Compound, Space group, Functional, Bulk modulus [GPa]
1T-SnSeS, -, r2SCAN+rVV10, 34
thorium monosilicide, Pnma, r2SCAN, 98
LiSrN, P4_2/mmc, r2SCAN, 58
LaMn2Si2, I4/mmm, r2SCAN, 87
HfW7, Im-3m, r2SCAN, 287
KIrP, Cmce, r2SCAN+rVV10, 68
orthorhombic CaMoO3, -, r2SCAN+U+rVV10, 182
Y2Ir, Pnma, r2SCAN, 75
Sr3SbN, P6_3/mmc, r2SCAN, 35
KNa2ScI6, R3, r2SCAN+rVV10, 16
Au4In3Sn2Sb, P3m1, PBEsol, 82
SrCu2O3, Cmmm, r2SCAN, 108
Cr5Si, Cmmm, PBEsol, 269
TiTaAlC, P6_3mc, r2SCAN, 178
Cu2OF2, Fddd, r2SCAN+U, 41
Y6MgSi2S14, P3, r2SCAN, 72